Calculated properties

Compound; Symmetry; Case; Theory; Result
Rb3GaTe3; C2/m, no. 12; -; r2SCAN; V/N 43.7 Å3/atom
MoS2: monolayer MoS2 with 1 Cl and 1 H added, and 1 S removed, structure 0c5a34; -; -; PBEsol; energy relative to the starting structure -0.29 eV
platinum digermanide (PtGe2); Pnnm, no. 58; (110) facet; r2SCAN; surface formation energy 0.99 J/m2
δ-lanthanum metaborate; -; -; r2SCAN; "self-trapping energy EST of a hole 0.66 eV; STH level depth 1.94 eV"
SiO2-STF at T = 284 K and P = 2.2 bar; -; -; PBE-D3(BJ); energy relative to quartz 10.8 kJ/mol per T
yttrium monoaluminate (YAlO3); Imma, no. 74; (121) facet; r2SCAN; IP 6.76 eV
Ca2PtAu; Fm-3m; -; r2SCAN; V/N 22.1 Å3/atom
CaAu2Si2(112) surface; I4/mmm, no. 139; -; r2SCAN; vacuum work function 4.37 eV